crystal  space group  method  computed band gap [eV]  experiment
vacancy-ordered double perovskite rubidium hexachlorozirconate  Fm$\bar{3}$m, #225  HSE06  4.84  -
cadmium indium selenide (CdIn$_2$Se$_4$)  I$\bar{4}$2m, #121  HSE06+D3  1.79  CdIn2Se4 (pseudocubic, P-42m): band gap = 1.61 eV (300 K, indirect, optical)
dihafnium sulfide (Hf$_2$S)  P6$_3$/mmc, #194  HSE06  0.00  -
Ba2SrCu3O6  C2/m  r2SCAN  0.87  -
Be5 Ti3  P4/mmm, #123  r2SCAN  0.00  -
(SeCl3)(SO3Cl)  P3  r2SCAN+D4  2.92  -
La2WMoN6  R3  HSE06  1.98  -
caesium tetrachloropalladate(II) (Cs$_2$PdCl$_4$)  P4/mmm, #123  HSE06  3.43  -
NaLiMnS2  P3m1  PBE  1.50  -
EuSi3  I-4m2  r2SCAN  0.00  -
BaZn5  Cmcm  r2SCAN  0.00  -
Hg2SiO4  P42/n  an optimally tuned hybrid with spin-orbit coupling  5.88  -